According to r²SCAN, Fr2LaF6 (No. 189) has an energy of formation of -3.23 eV/atom.
At the r²SCAN level, La2Ru2B2C (No. 12) shows an energy of formation of -0.47 eV/atom.